DFT results

bare W(110) vs. a-SiO2 (4.1 OH/nm²), initial uptake of HfCl4 after the inhibitor 1,2,4-triazole (100 Pa; a layer with a one-molecule gap in each cell wherever it stays), p_precursor = 10 Pa
functional: transition-state theory on optB88-vdW//r²SCAN+rVV10 (no better than guessing on published processes)
remark: r2SCAN+rVV10 missed its lab check on sticking probabilities; first steps on ideal surfaces, not a film's selectivity; one patch of a glass that a learned potential made; the slab has a lower form; this approach missed its lab check on selectivity; uptake on W(110) may be too high
log10 of the uptake rate on W(110) over that on SiO2 (150 °C): 0.0
log10 of the uptake rate on W(110) over that on SiO2 (250 °C): 0.0